BLYP predicts that the (110) surface of ScPdCuSn in F-43m (6.8 Å film) has a density of states within about 0.2 eV of the Fermi level of 0.722 states/eV per atom.

r²SCAN predicts that Ni2Al in No. 62 has a volume of 11.2 Å³ per atom.

r2SCAN+D4 predicts that a (101) slab of Rb2TeCl2Br4 in No. 87 (12.2 Å film) (remark: doubtful: the cells may differ in a second way, such as a distortion that only some of them made, so their differences needn't come from the stated change) has a surface energy of 0.10 J/m².

PET-OMat-S (machine-learned potential) gives K2VBr6 in No. 225 a formation energy of -1.36 eV per atom.